clean AlN(10-10), N atom (in C2H6N; bonded to 2 C, and to Al of the surface) of the adsorbed product of the step Ti(NMe2)4 → Ti(NMe2)3* + NMe2*, 1.08 nm⁻² coverage by r2SCAN+rVV10 (remark: the product may have lower forms) -> length of the shortest nitrogen–carbon bond 1.42 angstrom, longest N–C bond 1.46 angstrom, N(adsorbate)-Al(surface) bond distance 1.89 angstrom, z coordinate relative to the highest non-hydrogen atom of the slab without adsorbate 1.9 angstrom
bare monoclinic HfO2(001), N atom (bonded to 2 C and Si) of intact adsorbed SiMe2(NMe2)2, coverage 0.95 per nm² by r2SCAN+rVV10 (remark: the surface is metastable, as it has a lower form; a bond of the surface opens) -> length of the shortest nitrogen–carbon bond 1.45 angstrom, longest N–C bond 1.46 angstrom, d_N-Si 1.71 angstrom, z coordinate relative to the highest non-hydrogen atom of the slab without adsorbate 2.5 angstrom